With HSE06+D3, we obtain for Bi$_3$Al$_3$W$_2$S$_{13}$ [P312, trigonal] a theoretical least direct gap of 1.56 eV, a theoretical band gap with spin-orbit coupling of 1.28 eV, a density of 5.49 g/cm³ and an energy above competing phases of 135 meV/atom.